Simulation summary

formula, case, functional, remark, result
the reaction Ti(CH3)* + H* → Ti* + CH4* on Si-terminated C49-TiSi2(021) (axes a < c < b), -, harmonic transition-state theory on RPBE//rev-vdW-DF2, "the saddle is only one stage's, and another may be higher; DFT didn't follow the whole path", "log10 of the forward reaction rate per site in s⁻¹ at unit coverages and 200 °C 6.1; log10 of the forward reaction rate per site in s⁻¹ at unit coverages and 300 °C 7.5; log10 of the forward reaction rate per site in s⁻¹ at unit coverages and 400 °C 8.5; lg(k_rev/s⁻¹) at 300 °C, site-normalised, unit coverages 4.6"
Co(CH2CHCH)(CO)3* → Co(CO)3* + CH2CHCH* on Co(0001), -, harmonic transition-state theory on rev-vdW-DF2, this method missed its lab check on barriers; the saddle is mainly another motion than the bond's breaking, base-10 logarithm of the forward reaction rate constant in s⁻¹ at 200 °C 10.1; base-10 logarithm of the forward reaction rate constant in s⁻¹ at 300 °C 10.7; base-10 logarithm of the forward reaction rate constant in s⁻¹ at 400 °C 11.1
Si2H6(ads) → 2 SiH3(ads) on Rh(111) with 6.0 preadsorbed Cl atoms per nm², slab area 1.01 × 10⁻¹⁴ cm² per cell, harmonic transition-state theory on r2SCAN+rVV10//rev-vdW-DF2, "the same calculation in rev-vdW-DF2 missed its lab check on clean surfaces' barriers; it may split as it lands; the path may rise further; only an estimate, as no saddle converged; the slab's lower magnetic state isn't used; further bonds break past the saddle", base-10 logarithm of the forward reaction rate constant in s⁻¹ at 200 °C 11.9; base-10 logarithm of the forward reaction rate constant in s⁻¹ at 300 °C 12.0; base-10 logarithm of the forward reaction rate constant in s⁻¹ at 400 °C 12.0
*CH3N(CH2)CH3 → *CH3N(CH)CH3 + *H over W(110), -, harmonic transition-state theory on optB88-vdW//rev-vdW-DF2, the same calculation in rev-vdW-DF2 missed its lab check on barriers, "base-10 logarithm of the forward reaction rate constant in s⁻¹ at 200 °C 8.3; base-10 logarithm of the forward reaction rate constant in s⁻¹ at 300 °C 9.2; base-10 logarithm of the forward reaction rate constant in s⁻¹ at 400 °C 9.8; lg(k_rev/s⁻¹) at 300 °C, site-normalised, unit coverages 4.4"
reaction Ru(C6H6)* → Ru(cyclo[CCHCHCHCHCH])* + H* on Ru(0001), -, harmonic transition-state theory on r2SCAN+rVV10//rev-vdW-DF2, the same calculation in rev-vdW-DF2 missed its lab check on barriers, "base-10 logarithm of the forward reaction rate constant in s⁻¹ at 200 °C 1.7; base-10 logarithm of the forward reaction rate constant in s⁻¹ at 300 °C 3.6; base-10 logarithm of the forward reaction rate constant in s⁻¹ at 400 °C 4.9; lg(k_rev/s⁻¹) at 300 °C, site-normalised, unit coverages 0.5"
Ti(NH)Cl2* → TiNCl2* + H* on N/Ti-terminated TiN(100), -, harmonic transition-state theory on RPBE//rev-vdW-DF2, -, "base-10 logarithm of the forward reaction rate constant in s⁻¹ at 200 °C -0.6; base-10 logarithm of the forward reaction rate constant in s⁻¹ at 300 °C 1.7; base-10 logarithm of the forward reaction rate constant in s⁻¹ at 400 °C 3.2; lg(k_rev/s⁻¹) at 300 °C, site-normalised, unit coverages 7.3"
*AlF3 → *AlF2 + *F over Mo(110), -, harmonic transition-state theory on RPBE//rev-vdW-DF2, -, "base-10 logarithm of the forward reaction rate constant in s⁻¹ at 200 °C 7.1; base-10 logarithm of the forward reaction rate constant in s⁻¹ at 300 °C 8.2; base-10 logarithm of the forward reaction rate constant in s⁻¹ at 400 °C 8.9; lg(k_rev/s⁻¹) at 300 °C, site-normalised, unit coverages 11.7; common logarithm of the reaction probability per molecule striking the surface from the gas at 300 °C 0.0"
reaction Rh(Me-amd)* → Rh* + Me-amd* on Al/Rh-terminated RhAl(110), "Me-amd: N,N'-dimethylacetamidinate", harmonic transition-state theory on r2SCAN+rVV10//rev-vdW-DF2, the same calculation in rev-vdW-DF2 missed its lab check on barriers, "base-10 logarithm of the forward reaction rate constant in s⁻¹ at 200 °C 12.2; base-10 logarithm of the forward reaction rate constant in s⁻¹ at 300 °C 12.3; base-10 logarithm of the forward reaction rate constant in s⁻¹ at 400 °C 12.3; lg(k_rev/s⁻¹) at 300 °C, site-normalised, unit coverages 11.2"
the reaction AlH2(Cp)* → AlH(Cp)* + H* on Al-terminated Al3Ti(110), -, harmonic transition-state theory on r2SCAN+rVV10//rev-vdW-DF2, the same calculation in rev-vdW-DF2 missed its lab check on barriers, "base-10 logarithm of the forward reaction rate constant in s⁻¹ at 200 °C 8.5; base-10 logarithm of the forward reaction rate constant in s⁻¹ at 300 °C 9.4; base-10 logarithm of the forward reaction rate constant in s⁻¹ at 400 °C 10.1; lg(k_rev/s⁻¹) at 300 °C, site-normalised, unit coverages 10.1; common logarithm of the reaction probability per molecule striking the surface from the gas at 300 °C 0.0"
surface step CH3N(CH3)CH2C(CH3)(O)O* + O* → CH3N(CH3)CHC(CH3)(O)O* + OH* on the (111) face of copper, -, harmonic transition-state theory on RPBE//rev-vdW-DF2, -, "log10 of the forward reaction rate per site in s⁻¹ at unit coverages and 200 °C 7.5; log10 of the forward reaction rate per site in s⁻¹ at unit coverages and 300 °C 8.8; log10 of the forward reaction rate per site in s⁻¹ at unit coverages and 400 °C 9.6; lg(k_rev/s⁻¹) at 300 °C, site-normalised, unit coverages 6.6"
bond scission in SiCl4* yielding SiCl3* + Cl* on Si-terminated HfSi(210) (axes chosen so that b < c < a), -, harmonic transition-state theory on rev-vdW-DF2, this method missed its lab check on barriers; the saddle is mainly another motion than the bond's breaking, "base-10 logarithm of the forward reaction rate constant in s⁻¹ at 200 °C 10.1; base-10 logarithm of the forward reaction rate constant in s⁻¹ at 300 °C 10.5; base-10 logarithm of the forward reaction rate constant in s⁻¹ at 400 °C 10.8; lg(k_rev/s⁻¹) at 300 °C, site-normalised, unit coverages -9.4; common logarithm of the reaction probability per molecule striking the surface from the gas at 300 °C -0.4"
CNH2* → CNH* + H* on Al/Sc-terminated Al3Sc(111), -, harmonic transition-state theory on optB88-vdW//rev-vdW-DF2, the same calculation in rev-vdW-DF2 missed its lab check on barriers, "base-10 logarithm of the forward reaction rate constant in s⁻¹ at 200 °C 3.2; base-10 logarithm of the forward reaction rate constant in s⁻¹ at 300 °C 5.0; base-10 logarithm of the forward reaction rate constant in s⁻¹ at 400 °C 6.3; lg(k_rev/s⁻¹) at 300 °C, site-normalised, unit coverages 2.1"